Computed values

At the HSE06 hybrid DFT level, a (001)-oriented CaO₂ surface (Immm) (slab thickness = 9.1 Å) shows a surface energy per unit area of 0.73 J/m^2.
At the r2SCAN meta-GGA level, Au substituting for Pt (site 3 of 4) in HfPt9Sn2 (P4/mmm) (1 in 36) shows a near-Fermi-level density of states (DOS, window half-width ≈ 0.4 eV) of 0.258 states/eV per atom.
According to SevenNet-l3i5 (machine-learned potential), SbSc₃Te₂ (C2/c) has a volume per atom of 25.5 Å3/atom.
According to HISS, Gd_La (14-fold site) in Ir₂La₃ (R-3) (sublattice concentration 1/18) has a near-Fermi-level density of states (DOS, window half-width ≈ 0.4 eV) of 0.584 states/eV per atom, a degree of spin polarisation around EF of -3.90 %, a net μ_spin per cell of 6.056 μ_B and a max. atomic spin moment ms of 7.144 μ_B.
According to r2SCAN meta-GGA, Ag₂FeIr₃Rh₁₀ (Pmm2) (close dopant pair) (remark: doubtful) has a net μ_spin per cell of 4.434 μ_B.
According to HSE06 hybrid DFT, Inᵢ⁰ in In₅PtZr (P4/mmm) (28-atom supercell, elemental reference states) (remark: doubtful: it includes the strain energy of another functional's geometry) has an energy of formation of 2.42 eV.
At the HSE06 hybrid DFT level, a (010)-oriented CaF₆Ti surface (C2/m) (slab thickness = 11.6 Å) shows a mean nearest-neighbor separation of 1.903 angstrom, a film thickness (nucleus to nucleus) of 11.53 angstrom and a shortest interatomic contact of 1.761 angstrom.
According to GGA-PBEsol, a (010)-oriented AsCoNb surface (Pnma) (slab thickness = 7.4 Å) has a calculated E_gap of 0.00 eV.
According to MS1, the (010) surface of Ba2ThAg2Se5 (C2/m) (6.5 Å film) has an ionisation energy of 4.30 eV.
At the GGA-PBEsol level, Va_Zn⁰ (site 3 of 3) in MgO₆Zn₅ (P2) (24 atoms/cell) (remark: doubtful: it relaxed to a cell whose proportions differ from the given one's by over 8%) shows a net μ_spin per cell of 1.812 μ_B and a max. atomic spin moment ms of 0.286 μ_B.
According to HSE06+SOC, At₆Cs₂RbSc (Fm-3m) has a calculated maximum gap around the Fermi energy of 2.692 eV and a calculated highest occupied to lowest unoccupied eigenvalue gap of 2.692 eV.
At the OFR2 level, a (11-20)-oriented AlFeMnMoV surface (R3m) (slab thickness = 8.1 Å) shows a near-Fermi-level density of states (DOS, window half-width ≈ 0.2 eV) of 0.851 states/eV per atom.
At the HSE06 hybrid DFT level, Ga_Al in AlLaNiPt (R3m) (sublattice concentration 1/8) (remark: doubtful: it includes the strain energy of another functional's geometry) shows a substitutional energy of 0.25 eV.
At the mBEEF level, Ge_Al (next to 6 Al and 8 Ni) in Al₄CuNi₂Pt (P4mm) (sublattice concentration 1/16) shows a near-Fermi-level density of states (DOS, window half-width ≈ 0.4 eV) of 0.324 states/eV per atom.
At the r2SCAN meta-GGA level, a (101)-oriented AsFLaRh surface (P4/nmm) (slab thickness = 10.9 Å) shows an E_vac − EF of 3.70 eV.
At the r2SCAN meta-GGA level, CaIrGa6 (P4/mmm) shows a volume per atom of 18.7 Å3/atom.